Computed values

Q: What does r2SCAN give for Pb in dilute solid solution in CsCl-type TiFe?
A: The Pb solution enthalpy is 2.14 eV, the dissolution energy of lead at saturation is 2.14 eV, the change in supercell volume due to one Pb atom is 6.7 Å³ and the binding energy of the lead–vacancy complex is 0.52 eV.

Task: estimate the r2SCAN result for a dilute Pb solute in Mn3Co8Si5 [Pm-3m].
Answer: Pb solution enthalpy 2.21 eV, dissolution energy of lead at saturation 2.21 eV and change in supercell volume due to one Pb atom 11.9 Å³

Q: What does r2SCAN give for Pb in dilute solid solution in beta-zirconium monosilicide?
A: The Pb solution enthalpy is 1.45 eV, the dissolution energy of lead at saturation is 1.52 eV and the change in supercell volume due to one Pb atom is 13.4 Å³.

Task: estimate the r2SCAN result for a dilute Pb solute in Hf3Ge2 [P4/mbm].
Answer: Pb solution enthalpy 1.14 eV, dissolution energy of lead at saturation 1.14 eV, change in supercell volume due to one Pb atom 11.0 Å³ and binding energy of the lead–vacancy complex 0.39 eV

Q: What does r2SCAN give for Pb in dilute solid solution in CaF2-type cobalt disilicide?
A: The Pb solution enthalpy is 3.16 eV, the dissolution energy of lead at saturation is 3.16 eV, the change in supercell volume due to one Pb atom is 13.9 Å³ and the binding energy of the lead–vacancy complex is 1.19 eV.

Task: estimate the r2SCAN result for Pb in dilute solid solution in N1 Zr3 [R-3c].
Answer: Pb solution enthalpy 1.60 eV, dissolution energy of lead at saturation 2.60 eV and change in supercell volume due to one Pb atom 2.3 Å³

Q: What does r2SCAN give for Pb in dilute solid solution in N5 Zr6 [C2/m]?
A: The Pb solution enthalpy is 5.74 eV, the dissolution energy of lead at saturation is 6.41 eV and the change in supercell volume due to one Pb atom is 8.3 Å³.

Task: estimate the r2SCAN result for Pb in dilute solid solution in Ru2 Y1 Zr1 [P4/mmm].
Answer: Pb solution enthalpy 0.22 eV, dissolution energy of lead at saturation 1.55 eV and change in supercell volume due to one Pb atom -4.1 Å³